zinc-blende SiC (3C, F-43m) containing 7.6×10²⁰ Ga atoms/cm³ in place of 1.56% of the Si atoms, periodically repeated neutral dopants, lattice constants fixed at the undoped r2SCAN values, no SOC by LAK on r2SCAN geometries (remark: the same calculation in HSE06 missed its lab check) → calculated change in the band gap on doping (between the host-like band edges) -0.064 eV